GaN doped with carbon by VASP (HSE06 on PBE+U geometries) → energy of the defect level above the VB edge 0.9577 eV, log₁₀ of the hole capture constant cp -6.83 cm³/s, temperature of the DLTS peak 433 K, radiative capture coefficient Cn 0.457 10⁻¹³ cm³/s